DFT results

We ran PBE0 on ordered In0.5Ga0.25Al0.25N (space group P3m1) and found that its calculated widest gap near the Fermi level is 2.329 eV and its calculated gap between filled and empty levels is 2.329 eV.